Computed values

1. TiZn2Al5 (C2/m), +2% biaxial strain in the (010) plane, other dimensions held: optPBE-vdW N(E) within ~0.2 eV of EF 0.333 states/eV per atom
2. PbGe4 (R-3m), keeping the SnGe4 lattice: PBEsol N(E) within ~0.2 eV of EF 0.253 states/eV per atom
3. BaRh3Cu2 (P6/mmm): r²SCAN N(E) within ~0.2 eV of EF 1.082 states/eV per atom, VRH shear modulus G 52.04 GPa, Hill-averaged Young's modulus 137.8 GPa, single-crystal elastic constant C11 185.8 GPa, single-crystal elastic constant C12 98.82 GPa, single-crystal elastic constant C13 98.40 GPa
4. Cu2NiSn (P4/mmm): HSE06 N(E) within ~0.2 eV of EF 0.300 states/eV per atom, mean Fermi velocity ⟨vF⟩ 10.16 10⁵ m/s
5. In3S4 (Cmmm): N12-SX N(E) within ~0.2 eV of EF 0.116 states/eV per atom
6. Zr5Se4 (I4/m): r²SCAN+SOC N(E) within ~0.2 eV of EF 0.626 states/eV per atom
7. Pb4HgSTe4 (I4mm): PBEsol N(E) within ~0.2 eV of EF 0.351 states/eV per atom
8. Ru3Cu2 (R-3m): HSE06 N(E) within ~0.2 eV of EF 0.831 states/eV per atom
9. SrVF6 (Fm-3m), on the lattice of SrMoF6: PBEsol N(E) within ~0.2 eV of EF 1.006 states/eV per atom, spin polarization near EF 100 %, VRH shear modulus G 15.40 GPa, Hill-averaged Young's modulus 39.95 GPa, single-crystal elastic constant C11 73.69 GPa, single-crystal elastic constant C12 12.43 GPa
10. AuSi4P2 (C2/m): PBEsol N(E) within ~0.2 eV of EF 0.276 states/eV per atom
11. TiW2Cu (P4mm): PBEsol+SOC N(E) within ~0.2 eV of EF 0.931 states/eV per atom, mean Fermi velocity ⟨vF⟩ 2.235 10⁵ m/s
12. BiMnF6 (R-3), keeping the BiRuF6 lattice: LDA N(E) within ~0.2 eV of EF 0.431 states/eV per atom, spin polarization near EF 100 %, largest local spin magnetic moment μ_spin 3.599 μB
13. SrZn3Ga (I4mm), +1.5% (110) biaxial strain, out-of-plane dimension fixed: WC N(E) within ~0.2 eV of EF 0.439 states/eV per atom, strain-induced change in total energy 4.489 meV/atom, mean in-plane normal stress in the tension-positive convention 2.348 GPa
14. B2AsBi (R3m), keeping the B2AsSb lattice: PBEsol N(E) within ~0.2 eV of EF 0.048 states/eV per atom, VRH shear modulus G 87.38 GPa, Hill-averaged Young's modulus 216.7 GPa, single-crystal elastic constant C11 260.6 GPa, single-crystal elastic constant C12 83.14 GPa, single-crystal elastic constant C13 63.73 GPa
15. AlBPSb (Pm), ε_biax = -3% in the (001) plane: N12 N(E) within ~0.2 eV of EF 0.201 states/eV per atom, strain-induced change in total energy 11.19 meV/atom, mean in-plane normal stress in the tension-positive convention -2.929 GPa
16. TiTaO4 (I-4m2): LAK N(E) within ~0.2 eV of EF 0.301 states/eV per atom, spin polarization near EF 78.47 %, largest local spin magnetic moment μ_spin 0.708 μB
17. Ni3Cu5 (P4mm), +1% uniaxial deformation along [110]: vdW-DF-cx N(E) within ~0.2 eV of EF 0.937 states/eV per atom
18. SnTaMoS6 (P3m1), at p = 4.5 GPa: rev-vdW-DF2 N(E) within ~0.2 eV of EF 0.322 states/eV per atom
19. TaCu (Pm-3m): LDA N(E) within ~0.2 eV of EF 0.505 states/eV per atom, mean Fermi velocity ⟨vF⟩ 3.799 10⁵ m/s, VRH shear modulus G 35.51 GPa, Hill-averaged Young's modulus 101.0 GPa, single-crystal elastic constant C11 233.0 GPa, single-crystal elastic constant C12 211.1 GPa
20. Zr4Hg (C2/m): r²SCAN N(E) within ~0.2 eV of EF 0.968 states/eV per atom
21. BaCdCu2P2 (P-3m1), keeping the BaMgCu2P2 lattice: HSE06 N(E) within ~0.2 eV of EF 0.026 states/eV per atom
22. AuAg (I4_1/amd), initial symmetry I41/amd: SCAN N(E) within ~0.2 eV of EF 0.251 states/eV per atom, mean Fermi velocity ⟨vF⟩ 12.40 10⁵ m/s
23. Mg3CuO4 (Cmmm): r²SCAN N(E) within ~0.2 eV of EF 0.037 states/eV per atom, spin polarization near EF -100 %, largest local spin magnetic moment μ_spin 0.686 μB
24. TbNiC2 (Amm2): PBEsol N(E) within ~0.2 eV of EF 2.017 states/eV per atom, mean Fermi velocity ⟨vF⟩ 0.703 10⁵ m/s, spin polarization near EF -85.10 %, largest local spin magnetic moment μ_spin 5.838 μB